Crystal & Symmetry & Method & Mean atomic volume [Å³/atom] \\
\hline
GeGaSbS & P3m1, no. 156 & SevenNet-0+D3(BJ) (machine-learned potential) & 24.2 \\